Simulation summary

beta-Ga2O3, Rh on the Ga site, charge +2, spin 1, on the Ga site with 6 O at a mean 2.00 Å, about Cs symmetry, nucleus: Ga with 4 O at 1.81 to 1.91 Å, 3.38 Å from the atom with the most spin, mean of 2 alike | HSE06 (remark: the isotropic part lacks core polarization) | smallest-magnitude principal value of the ⁶⁹Ga hyperfine tensor -8.73 MHz | ⁶⁹Ga principal hyperfine coupling constant (second largest in magnitude) -12.2 MHz | largest-magnitude principal value of the ⁶⁹Ga hyperfine tensor -12.4 MHz
wurtzite GaN [P63mc], Os on Ga's site, charge +3, spin 1, about C3v symmetry, nucleus: Ga with 4 N at 1.94 to 1.96 Å, 4.55 Å from the atom with the most spin, mean of 3 alike | HSE06 (remark: the isotropic part lacks core polarization) | smallest-magnitude principal value of the ⁶⁹Ga hyperfine tensor -1.26 MHz | ⁶⁹Ga principal hyperfine coupling constant (second largest in magnitude) -1.36 MHz | largest-magnitude principal value of the ⁶⁹Ga hyperfine tensor -1.78 MHz